Simulation summary

crystal, symmetry, theory, formation energy [eV per atom]
Al1 Cu2 In1 Te4, I-4, r²SCAN+rVV10, -0.36